DFT results

BLYP run on La2Ni (C2/m), (110) surface, 10.5 Å film (remark: doubtful: it includes the strain energy of another functional's geometry) finished: surface energy = 0.71 J/m2
DFT (LDA) run on RuCuAl3 (I4mm) finished: density of states within about 0.2 eV of the Fermi level = 0.272 states/eV per atom
DFT-HSE06 run on CsMg2Cd2As3 (Pmmm), In-for-Cd substitution (In(Cd)), 1/8 substitution finished: calculated widest gap near the Fermi level = 0.782 eV, calculated gap between filled and empty levels = 0.000 eV
r2SCAN+D3(BJ) run on Ta2WMo2S10 (Cm), sheet, 1 layer finished: work function = 5.97 eV
MS0 run on Cu2SnS3, (010) film, about 11 Å thick (on the ordered crystal's own axes), with Te for the outermost S finished: work function = 4.03 eV
r2SCAN+SOC run on Pd2B (Pnnm), (001) face, t_film = 6.2 Å finished: work function = 4.90 eV
DFT-r2SCAN run on Sr2Pd3GaGe4 (C222), Ca-for-Sr substitution (Ca(Sr)), 1/6 substitution finished: density of states within about 0.4 eV of the Fermi level = 0.394 states/eV per atom
mTASK run on Cd2Hg2Mg3Zn3Se10 (Pm) (remark: doubtful) finished: extinction coefficient at 193 nm = 0.751
DFT-PBEsol run on IrO2 (P42/mnm), Sc-for-Ir substitution (Sc(Ir)), 1/8 substitution finished: density of states within about 0.4 eV of the Fermi level = 0.472 states/eV per atom
vdW-DF3-opt1 run on Y3Zn2Ga4 (C2/m) finished: density of states within about 0.4 eV of the Fermi level = 0.507 states/eV per atom
DFT-HSE06 run on H3Sn2PCO3Cl2 (P-1) finished: calculated widest gap near the Fermi level = 4.228 eV, calculated gap between filled and empty levels = 4.228 eV
BEEF-vdW run on Ag2SnSe3, (010)-oriented slab, slab thickness ca. 13 Å, Miller indices {110} in the underlying cubic lattice, S substitution at the outermost Se positions finished: work function = 5.34 eV
HSE06+D3(BJ) run on Nb2MoVS8 (P-6m2), Sb-for-S substitution (Sb(S)) (site 1 of 4), 12.5% Sb substitution finished: density of states within about 0.4 eV of the Fermi level = 0.191 states/eV per atom, spin polarisation near the Fermi level = -26.44 %, net spin moment of the cell = 0.172 μB, largest spin moment on one atom = 1.042 μB
DFT-r2SCAN run on Ta3Mo (C2/m) finished: lattice constant a = 9.832 Å, lattice constant b = 4.573 Å, lattice constant c = 6.579 Å, density = 15.27 g/cm³, mean distance to the nearest neighbour = 2.763 Å, β of the conventional cell = 110.1 °
HISS run on NiVO4 (Imma), Mo-for-vanadium substitution (Mo(V)), 1/6 substitution finished: calculated widest gap near the Fermi level = 1.129 eV, calculated gap between filled and empty levels = 0.019 eV, net spin moment of the cell = 7 μB, largest spin moment on one atom = 1.454 μB
r2SCAN+D3(BJ) run on Sb2S2Se (C2/m), Cl substituting for S (3-fold site), 1 in 12 (remark: doubtful) finished: substitution energy = 0.16 eV
r2SCAN+rVV10+SOC run on SrPtAs (I41md), (110) face, t_film = 13.6 Å finished: work function = 3.61 eV
r2SCAN+D3(BJ) run on La2Rh2Zn (C2/c), (001) face, t_film = 7.7 Å finished: surface energy = 1.55 J/m2
AM05 run on Sc4AuAg2In (R-3m) finished: density of states within about 0.4 eV of the Fermi level = 0.905 states/eV per atom
DFT-PBEsol run on Pt3Ag2 (R-3m) finished: density of states within about 0.2 eV of the Fermi level = 0.841 states/eV per atom, shear modulus (Hill average) = 66.58 GPa, Young's modulus (Hill average) = 181.0 GPa, elastic constant C11 = 359.0 GPa, elastic constant C12 = 163.0 GPa, elastic constant C13 = 145.2 GPa
HISS run on KAs (P212121), (001) surface, 5.8 Å film finished: calculated band gap = 1.49 eV
rev-vdW-DF2 run on TaMoN (P4/nmm) finished: density of states within about 0.4 eV of the Fermi level = 0.284 states/eV per atom
DFT-r2SCAN run on ZrSn3S6Te2 (Cm) finished: lattice constant a = 13.06 Å, lattice constant b = 7.963 Å, lattice constant c = 7.327 Å
DFT-r2SCAN run on PBr5 (Pbcm), neutral missing Br atom (v(Br)) (site 1 of 4), Br-rich limit, 48-atom supercell (remark: doubtful: it includes the strain energy of another functional's geometry) finished: defect formation energy = 1.71 eV
DFT-HSE06 run on LiRaFeF6 (P312) (remark: doubtful) finished: hole mass (harmonic mean over directions) = 4.502 m_e
DFT-PBEsol run on VTiSi4 (F222), (110) face, t_film = 4.0 Å finished: work function = 4.04 eV
BEEF-vdW run on Ti3W (Cmcm), neutral W-on-Ti antisite (14-fold site), 32-atom cell finished: density of states within about 0.4 eV of the Fermi level = 1.520 states/eV per atom
r2SCAN+SOC run on TiPt2 (Immm), (010) face, t_film = 5.7 Å (remark: doubtful: it includes the strain energy of another functional's geometry) finished: surface energy = 2.69 J/m2
DFT-PBEsol run on PbF3 (Fm-3m), (001) face, t_film = 4.5 Å finished: ionization energy = 8.26 eV
DFT-HSE06 run on LiZnCdGaSe4 (I-4) finished: calculated band gap = 2.52 eV
DFT-r2SCAN run on NiBi2 (Pa-3), Pb-for-Bi substitution (Pb(Bi)), 1/16 substitution finished: lattice constant a = 6.537 Å, mean distance from the doped site to its 3 nearest neighbours = 2.716 Å, change in volume per atom = 0.009 %
DFT-r2SCAN run on Bi3InSe6 (P21/m), (010) face, t_film = 4.1 Å finished: electron affinity = 4.34 eV